Calculated properties

Si2N2O (space group Cmc21), Al on Si's site next to B on Si's site, charge 0, spin 1, about C1 symmetry, nucleus: O with 1 B at 1.44 Å and 1 Si at 1.63 Å, 2.42 Å from the atom with the most spin by HSE06 -> local p-channel spin population (PAW-sphere projection) 0.062 electrons
the gas-phase oxidative addition Ir(hfac)(CO)2 + SiH2Cl2 → IrH(SiHCl2)(hfac)(CO)2, hfac: hexafluoroacetylacetonate by transition-state theory with Eckart tunneling on ωB97M-V//ωB97X-D3(BJ) (remark: this method missed its lab check on rates; may be far slower at low pressure) -> log10 k at 100 °C (high-pressure limit, k in cm³ molecule⁻¹ s⁻¹) -22.3, log10 k at 200 °C (high-pressure limit, k in cm³ molecule⁻¹ s⁻¹) -20.9, log10 k at 300 °C (high-pressure limit, k in cm³ molecule⁻¹ s⁻¹) -19.9, log10 k at 400 °C (high-pressure limit, k in cm³ molecule⁻¹ s⁻¹) -19.2
near-interface Si dangling bond with three O back-bonds at SiO2/Si(110), 4.3 Å into the amorphous SiO2 from interface 2, total charge 0, reaction: Si-H + H2O → Si-OH + H2 by r²SCAN (remark: one path at one site in one model; may include a change elsewhere in the stack; not checked against measurements) -> back-reaction barrier, Eb,rev 2.14 eV
SiCl4 adsorbed on Co/Si-terminated CoSi(100) precovered with 6.8 Cl per nm², 1.17 nm² cell by rev-vdW-DF2 (remark: this method missed its lab check on clean surfaces) -> ΔE_ads (negative for stable adsorption) -0.36 eV
aqueous conversion of [ScCl2(OH)(H2O)3] (distorted octahedral, singlet) to [ScCl2(OH)(H2O)4] (pentagonal bipyramidal, singlet), atom balance closed with H2O(liq) by r2SCAN-D4/SMD//B3LYP-D4 with no outer waters (remark: not checked against measurements) -> standard ΔG at 25 °C 27.0 kJ/mol
amorphous Si3N4 slab bearing 4.3 NH2 and 4.3 NH per square nanometer of surface, etch step (*N)2Si(OH)2 + H2O(g) + H2O(g) → (*N)Si(OH)3 + *NH + H2O(g) (H2O breaking the Si-N back bond, with a second H2O as the proton's relay; once the site has reacted with 1 H2O), fourfold-coordinated Si, initially 1.65/1.66 Å from its O neighbors and 1.74/1.74 Å from its N neighbors, 1.74 Å bond dissociates, 1.16 nm² simulation cell by transition-state theory on HSE06-D3(BJ)//r2SCAN+rVV10 (remark: r2SCAN+rVV10 missed its lab check on barriers; its edge-sharing tetrahedra may be unusually reactive; one patch of a glass that a learned potential made; one site of one small amorphous model; the surface is metastable, as it has a lower form) -> log₁₀ of the surface reaction rate constant k (s⁻¹) from the adsorbed state at 25 °C -12.4, log₁₀ of the surface reaction rate constant k (s⁻¹) from the adsorbed state at 250 °C -1.5, log₁₀ of the surface reaction rate constant k (s⁻¹) from the adsorbed state at 600 °C 4.3
cobalt (space group P63/mmc), Nb_Co at the prismatic ⟨a⟩ edge dislocation, Burgers vector b = 1/3⟨11-20⟩, dislocation line ∥ [0001], glide plane (1-100), defect spacing along the line 8.2 Å by RPBE -> Nb nearest-neighbour distance at the dislocation core 2.52 angstrom, Löwdin atomic charge of Nb at the dislocation core -0.08 e, local magnetic moment of Nb at the dislocation core (Hirshfeld partitioning) 0.66 Bohr magnetons, core-centre distance of the minimum-energy site 1.4 angstrom, excess Voronoi cell volume at its preferred segregation site in the solute-free core 18.3 %
CH3OH(ad) → CH2OH(ad) + H(ad) on EtCp/Ir(111) (EtCp precoverage 1.9 × 10¹⁴ cm⁻²), 1.61 nm² surface supercell by r2SCAN+rVV10//rev-vdW-DF2 (remark: not checked against measurements) -> ΔrE for separately adsorbed species -0.12 eV
aqueous reaction with reactants HCl and Zn(OH)(TeH)(H2O)2 and products ZnCl(OH)(H2O)2 and TeH2, non-ionized species at 1 mol·L⁻¹ in pure water, solvent not modeled explicitly by DLPNO-CCSD(T)/CBS//B3LYP-D4 plus ωB97M-V/SMD solvation (remark: checked against only a few measurements) -> reaction Gibbs energy ΔrG at 25 °C -33.4 kJ/mol
HfO2 (space group Pca21), Mg on Hf's site next to Ta on Hf's site, charge 0, spin 1/2, about C1 symmetry, nucleus: Hf with 7 O at 2.01 to 2.24 Å, 2.24 Å from the atom with the most spin by DD-PBE0 on HSE06 geometries (remark: this charge is never the stable one; the electron may be partly the host's own; the isotropic part lacks core polarization) -> isotropic hyperfine coupling constant of ¹⁷⁷Hf -15.3 MHz, dipolar ¹⁷⁷Hf hyperfine coupling constant T (A∥ = a_iso + 2T) -0.69 MHz
V_O with added H near the a-HfO2/a-SiO2 interface, z = 0.8 Å into amorphous SiO2, with z = 0 at interface 1 by HSE06 (remark: one site in one model; the passivant doesn't stay bonded at the defect) -> net spin moment, q = +3 0.00 Bohr magnetons, shortest bond length of the H atom, to O, charge state +3 0.992 angstrom, q_IAO(H), charge state +3 0.39 e
zinc blende SiGe (space group F-43m), silicon-site tantalum (TaSi), an ordered alloy, charge -1, spin 1, about Td symmetry, nucleus: Si with 4 Ge at 2.39 to 2.40 Å, 3.96 Å from the atom with the most spin, mean of 12 alike by HSE06 -> atomic spin population (Voronoi partitioning) 0.017 electrons, local s-channel spin population (PAW-sphere projection) 0.006 electrons, local p-channel spin population (PAW-sphere projection) 0.005 electrons
La,Cl-codoped polar orthorhombic Hf0.5Zr0.5O2 (Pca2₁) with La on 6.25% of cation sites and Cl on 3.12% of anion sites, unstressed, disorder represented by a single Hf15Zr15La2O62Cl2 quasirandom cell by r2SCAN+rVV10 -> orientationally averaged static dielectric constant, clamped cell 23.9, long-axis (a) static dielectric constant, strain-clamped 21.4, static dielectric constant along b at fixed strain 24.7, static dielectric constant along the polar c axis at fixed strain 25.6
rhombohedral lanthanum aluminate, aluminum-site vanadium by DD-RSH-CAM (remark: this method missed its lab check on levels) -> photoluminescence linewidth at 300 K for recombination of a conduction-band electron with the defect in charge state +1 0.78 eV
polar orthorhombic (Pca21) Hf0.5Zr0.5O2 with Ge on 3.12% of the cation sites and Ti on 3.12% of the cation sites, σ = 0, one Hf15Zr15GeTiO64 SQS supercell, coherent polarization reversal with polar/spacer layer exchange by r²SCAN (remark: not checked against measurements; another path to the same state is lower) -> ΔEsw (switching barrier) 37.1 meV per formula unit
c-indium oxide, indium-site rhodium (RhIn), charge +2, spin 1, on the In site with 6 O at a mean 2.18 Å, about Ci symmetry, nucleus: In with 6 O at 2.12 to 2.28 Å, 3.35 Å from the atom with the most spin, mean of 2 alike by PBEsol on HSE06 geometries -> ¹¹⁵In nuclear quadrupole coupling constant 148 MHz, atomic spin population (Voronoi partitioning) -0.001 electrons